Simulation summary

Crystal & Case & Theory & Remark & Activation energy for motion of an equal area of pristine domain wall [eV] \\
\hline
complex of one Hf-site Y dopant and one O vacancy at the (011)-oriented head-to-tail 90° domain wall of polar orthorhombic HfO$_2$ (Pca21) & a twin that exchanges b and c, by the operation (a,c,b), charge +1, defect at (0, 0, 0) and (0.25, -0.25, -0.25) of the non-polar parent's cell, 3-fold O site, one defect per 74 Å² of wall, wall moving with oxygen staying in its cation tetrahedron & r2SCAN on r2SCAN+rVV10 geometries & not checked against measurements & 0.064 \\
substitutional Sn on the Nb site at the 180° (11$\bar{2}$0) domain wall of LiNbO$_3$ (R3c) & the Y wall, charge -1, defect at (0, 0, 0) of the non-polar parent's rhombohedral cell, one defect per 82 Å² of wall & HSE06 on r2SCAN+rVV10 geometries & not checked against measurements & 0.219 \\
Sr in place of Hf at the 180° domain wall on (010) in polar orthorhombic (Pca21) Hf0.5Zr0.5O2 & with the tetragonal pattern kept and the polar layers in register, cations ordered in planes that alternate along c, charge -2, defect at (0, 0, 0) of the non-polar parent's cell, one defect per 53 Å² of wall, wall moving with oxygen staying in its cation tetrahedron & PBEsol on r2SCAN+rVV10 geometries & not checked against measurements & 0.127 \\
Al substituting for Hf paired with an O vacancy at the 180° domain wall on (010) in polar orthorhombic (Pca2₁) Hf$_{0.5}$Zr$_{0.5}$O$_2$ & with the tetragonal pattern reversed and the polar layers in register, which is locally Pbca, cations ordered in planes that alternate along c, charge +1, defect at (0, 0, 0) and (-0.25, -0.25, 0.25) of the non-polar parent's cell, 3-fold O site, one defect per 53 Å² of wall, wall moving with oxygen crossing the cation plane & HSE06 on r2SCAN+rVV10 geometries & not checked against measurements & 0.849 \\